| Formula | Symmetry | System | Method | Frequency below which heat is carried (50%) [cm-1] | Frequency below which heat is carried (90%) [cm-1] |
|---|---|---|---|---|---|
| Cu2MoO5 | C2/m, #12 | at 300 K | DFT (r2SCAN) | 43 | 225 |
| BaNi2V2O8 | R-3 | at 300 K | r²SCAN+U | 57 | 215 |
| skutterudite CeOs4P12 | - | at 300 K | DFT (r2SCAN) | 56 | 145 |
| FeIn2PuO8 | Cmmm | at 300 K | r²SCAN+U | 63 | 206 |
| SrSnV2O8 | C2/c, #15 | at 300 K | DFT (r2SCAN) | 52 | 320 |
| ZnFe2F6 | P4_2/mnm, #136 | at 300 K | r²SCAN+U | 73 | 188 |
| NaBa2IO6 | Fm-3m, #225 | at 600 K | DFT (r2SCAN) | 62 | 167 |
| RbCl | Pm-3m, #221 | at 300 K | r²SCAN+rVV10 | 41 | 102 |
| NaNiH3 | Pm-3m, #221 | at 600 K | DFT (r2SCAN) | 154 | 243 |
| Ga2Te5 | C2/m, #12 | at 300 K | r²SCAN+rVV10 | 34 | 87 |
| Sr2BiScO6 | P21/c | at 300 K | DFT (r2SCAN) | 52 | 155 |
| GaZrSbO6 | P4_2nm, #102 | at 300 K | DFT (r2SCAN) | 79 | 221 |
| InSbTe3 | R3m | at 300 K | r²SCAN+rVV10 | 29 | 77 |
| Y5Ge3 | P6_3/mcm, #193 | at 600 K | DFT (r2SCAN) | 65 | 139 |
| Ga3VO7 | R3m | at 300 K | DFT (r2SCAN) | 67 | 210 |
| ZnMn2GeO6 | R3 | at 300 K | r²SCAN+U | 63 | 182 |
| AgGe2As3 | Cc, #9 | at 300 K | DFT (r2SCAN) | 29 | 95 |
| Ga2CrMoO6 | C2/c, #15 | at 600 K | r²SCAN+U | 69 | 167 |
| AuF2 | Cmce, #64 | at 300 K | r²SCAN+rVV10 | 53 | 359 |
| MnRh2O4 | Fd-3m | at 300 K | r²SCAN+U | 81 | 205 |
| CaMnF6 | R-3 | at 300 K | r²SCAN+U | 38 | 278 |
| AgIn2SbTe2 | I-4m2, #119 | at 300 K | r²SCAN+rVV10 | 26 | 69 |
| Li2BeSiO4 | C222_1, #20 | at 300 K | DFT (r2SCAN) | 90 | 213 |
| SrAg(SeO3)2 | C2/c, #15 | at 600 K | DFT (r2SCAN) | 43 | 141 |